## amorphous GeSe2, reaction Ge-Se + HCl → Ge-Cl + H-Se of one molecule with one Ge-Se bond, at one 2.4 Å bond picked for a low product, with the attacked Ge bonded to 4 Se, and the leaving Se to 2 Ge at an angle of 79° to the bond
r²SCAN+rVV10 results
remark: this method missed its lab check on reaction energies; a learned potential made the glass
reaction Gibbs energy at 25 °C and 1 bar partial pressure of each gas: 0.14 eV
reaction Gibbs energy at 400 °C and 1 bar partial pressure of each gas: 0.68 eV
reaction Gibbs energy at 900 °C and 1 bar partial pressure of each gas: 1.35 eV

## wurtzite CdSe (P6$_3$mc), silver interstitial, μ$_i$ = μ$_i$(pure element) for every species
DFT-HSE06 results
remark: a lower state may be missing; not checked against measurements
ΔH$_f$ (E$_F$ = E$_{VBM}$ + E$_g$/2): 0.54 eV
ground-state defect charge for E$_F$ − E$_V$ = E$_g$/2: 1 e
E$_{form}$ at the VBM (q = +1): -0.25 eV

## Ti diffusion along the Σ7 (21-30)[0001] symmetric tilt grain boundary in hcp Ru
DFT-r2SCAN results
remark: this method missed its lab check
migration energy of the Ti–vacancy pair on Ru sites along [0001]: 1.83 eV
migration energy of the Ti–vacancy pair on Ru sites along [4$\bar{5}$10]: 2.45 eV

## non-crystalline Si$_3$N$_4$ with areal densities of 4.3 fluorine atoms/nm² and 4.3 NH groups/nm², etch step (*N)2(*NH)SiF + COF2(g) → (*N)2SiF2 + *NH(COF) (COF2 breaking the Si-N back bond (to *NH)), site: Si, initial bonds: F 1.59 Å, N 1.69 Å, N 1.80 Å, N 1.84 Å, bond broken: 1.69 Å, cell area: 1.16 nm²
r²SCAN+rVV10 results
remark: not checked against measurements; one patch of a glass that a learned potential made; one site of one small amorphous model; the surface is metastable, as it has a lower form
reactant adsorption energy (negative if bound): -0.43 eV